| Crystal | Space group | System | Theory | Result |
|---|---|---|---|---|
| BaAg2Pd | Cmcm, #63 | +0.8% biaxial strain parallel to (100) | DFT (r2SCAN) | calculated band gap 0.00 eV |
| mazorite (Ba3P2O8) | - | - | DFT (r2SCAN) | electron effective mass 1.00 electron masses |